{"formula": "Be6CdHgTe8", "sg": "F-43m", "xc": "MACE-MPA-0 (machine-learned potential)", "lowest optical phonon frequency at Γ (imaginary shown as negative) [cm-1]": 43.11}
{"formula": "nickel(III) chloride", "sg": "R-3, No. 148", "xc": "LDA+U", "maximum local spin moment [μ_B]": 1.194}
{"formula": "Li2PbGeS3Se", "sg": "Cm, No. 8", "case": "Cm-ordered, unlike-pair fraction 50%", "xc": "HSE06", "cell parameter a [angstrom]": 8.034, "unit-cell edge length b [angstrom]": 9.229, "unit-cell parameter c [angstrom]": 6.127, "mass density [g cm⁻³]": 4.482, "average nearest-neighbor distance [angstrom]": 2.369}
{"formula": "BaMgNi5P2", "sg": "P4/mmm, No. 123", "case": "under uniaxial strain of +0.5% in the [110] direction", "xc": "LDA", "DOS within ~0.2 eV of EF [states/eV per atom]": 0.670}
{"formula": "W2CoAl3", "sg": "R-3m", "case": "+3% biaxial strain in the (0001) plane, other dimensions held", "xc": "LDA (VWN)", "DOS within ~0.2 eV of EF [states/eV per atom]": 0.322}
{"formula": "SnGe2Si2", "sg": "Imm2", "case": "+1.5% uniaxial strain along [100]", "xc": "PBEsol", "DOS within ~0.2 eV of EF [states/eV per atom]": 0.042, "strain energy Es [meV atom⁻¹]": 1.709, "uniaxial stress σ (positive in tension) [GPa]": 1.603}
{"formula": "AlGa2N3", "sg": "Cmc2_1, No. 36", "xc": "PBEsol", "remark": "without LO-TO splitting", "ω_max(Γ) [cm-1]": 704}
{"formula": "Co8Fe4AlSi3", "sg": "Pm-3m, No. 221", "case": "(001) biaxial strain, ε = -3%", "xc": "PBEsol", "net magnetization [μB per atom]": 1.22}